Calculated properties

| compound | symmetry | method | spectral reflectance R(λ) at 450 nm [%] | spectral reflectance R(λ) at 550 nm [%] | spectral reflectance R(λ) at 633 nm [%] | spectral reflectance R(λ) at 650 nm [%] |
|---|---|---|---|---|---|---|
| CaAg$_7$Ga$_5$ | Imm2 | r²SCAN | 69 | 75 | 74 | 74 |